First-principles data

| Compound | Space group | Case | Functional | Remark | Surface energy [J/m2] |
|---|---|---|---|---|---|
| Zr5Al13Ge2 | I-4, No. 82 | (001) face | r²SCAN | - | 1.51 |
| KLi2VS4 | I-42m, No. 121 | (301) face | r²SCAN | - | 0.29 |
| Ba2CuInO3Te | P4/nmm, No. 129 | (102) face | r²SCAN | - | 0.61 |
| Sr12RuGe3H6O4 | Im-3, No. 204 | (110) face | r²SCAN | - | 0.68 |
| TaNb3Pt4In3Ga | I222 | (121) surface | r2SCAN+rVV10 | may be polar | 2.34 |
| K5SnO3 | C2/m, No. 12 | (001) face | r2SCAN+rVV10 | - | 0.14 |
| KAlSb4 | Pnma | (203) surface | r²SCAN | may be polar | 0.48 |
| FeSi-type RuSi | P213 | (210) surface | r²SCAN | - | 2.45 |
| BaSrTi2O6 | P4/mmm | (110) surface | r²SCAN | - | 1.25 |
| K4AgBiSe | Imma | (112) surface | r2SCAN+rVV10 | may be polar | 0.42 |
| LiMg2Al9Sb8Te4 | I222, No. 23 | (230) face | r2SCAN+rVV10 | - | 0.64 |
| Al2SbAs | I-42d, No. 122 | (110) face | r2SCAN+rVV10 | - | 0.85 |
| CALYO | I4mm, No. 107 | (100) face | r²SCAN | - | 1.39 |
| cupric nitrate | P41212, No. 92 | (001) face | r2SCAN+U+rVV10 | - | 0.31 |
| Mo3NiGe3Si | R3 | (10-14) surface, no spin | r²SCAN | - | 1.77 |
| beryllium tungstate | Pm-3n, No. 223 | (111) face | r²SCAN | - | 0.30 |
| Sr3Bi2Se6 | R-3m, No. 166 | (0001) face | r2SCAN+rVV10 | - | 0.15 |
| K2PbSnBr2Cl4 | P1 | (10-1) surface | r2SCAN+rVV10 | - | 0.23 |
| Cs2CaSnBr6 | P21/c, No. 14 | (211) face | r2SCAN+rVV10 | - | 0.26 |
| TiCdAl2As4 | I-4, No. 82 | (114) face | r²SCAN | may be polar | 0.85 |
| BaLaPd4GeSi3 | P21/m, No. 11 | (10-2) face | GGA-PBEsol | - | 1.15 |
| RuIr2Zn9 | P63/mmc, No. 194 | (20-21) face | r²SCAN | - | 1.30 |
| bismuth trioxide | Fd-3m, No. 227 | (211) face | r2SCAN+rVV10 | - | 0.36 |
| GdAl23GeSi5O48 | Pm, No. 6 | (001) face | r²SCAN | may be polar | 1.19 |
| TaNb11Si11B | Amm2, No. 38 | (110) face | GGA-PBEsol | - | 1.92 |
| Lu2ZnGa2O7 | P63mc | (10-10) surface | r²SCAN | - | 1.09 |
| La3GaO6 | Cmc21, No. 36 | (221) face | r²SCAN | - | 0.97 |
| Bi17Se4 | R-3m, No. 166 | (0001) face | r2SCAN+D4 | - | 0.21 |
| Sc3ZnC | Pm-3m, No. 221 | (310) face | r²SCAN | - | 1.59 |
| CoScTe | F-43m, No. 216 | (331) face, without spin polarization | r²SCAN | may be polar | 1.39 |
| LuYS3 | Pnma, No. 62 | (101) face | r2SCAN+rVV10 | - | 0.95 |
| BaSb2Te4 | Pnma, No. 62 | (111) face | r2SCAN+rVV10 | - | 0.42 |